Calculated properties

Calculations on the etch step (*Si)2(*SiH)CH + F2(g) → (*Si)2CHF + *SiHF (F2 breaking the C-Si dimer bond; C in place of the reacting Si atom) on silicon (100) surface in the 2×1 reconstruction with one hydrogen atom at each end of every dimer (1.18 nm² cell) with r2SCAN+rVV10 (remark: the product probably lies well above its usual form) yield a change in the cell's outward dipole (after the step, with any gaseous product gone, from the surface before the step) of -0.11 e Å. With r2SCAN+rVV10, we obtain for the etch step (*Ge)2GeF2 + HF(g) → (*Ge)GeF3 + *GeH (HF breaking the Ge-Ge back bond; once the site has reacted with 1 HF) on hydrogen-terminated germanium (111) with one Ge-H bond per top-layer atom (1.25 nm² cell) a change in the cell's outward dipole (at the transition state, from the surface before the step) of -0.09 e Å, a Hirshfeld charge of the reacting F atom (at the transition state) of -0.14 e, a Hirshfeld charge of the reacting H atom (at the transition state) of 0.03 e and a change in the cell's outward dipole (with the products adsorbed, from the surface before the step) of -0.16 e Å. Calculations on the etch step (*CH2)(*O)2SiF + HF(g) → (*CH2)(*O)SiF2 + *OH (HF breaking the Si-O back bond; CH2 in place of one of the site's O neighbours) on α-cristobalite SiO2(101) with 4.9 single silanols per nm² (1.63 nm² cell) with r2SCAN+rVV10 yield a change in the cell's outward dipole (with the products adsorbed, from the surface before the step) of -0.02 e Å. With r2SCAN+rVV10, we obtain for the etch step (*N)SiF3 + MeOH(g) → *NH + SiF3(OCH3)(g) (MeOH breaking the last Si-N back bond; once the site has reacted with 2 HF; the site also has a dative bond) on β-Si3N4(0001) with NH2 and NH coverages of 6.0 and 6.0 nm⁻² (1.50 nm² cell) (remark: the reference surface relaxed to a lower form) a change in the cell's outward dipole (after the step, with any gaseous product gone, from the surface before the step) of 0.58 e Å.